[r2SCAN+rVV10//rev-vdW-DF2] the reaction MoCp(CO)(NO)* → Mo(CO)(NO)* + (Cp)* on Mo(321) (remark: this method puts whole depositions too far uphill): reaction energy with each species adsorbed separately = -0.64 eV
[rev-vdW-DF2] dissociation of adsorbed AlH(acac) into adsorbed AlH and adsorbed acetylacetonate on the (111) surface of Cu, acac: acetylacetonate (remark: this method puts whole depositions too far uphill): reaction energy with each species adsorbed separately = 2.05 eV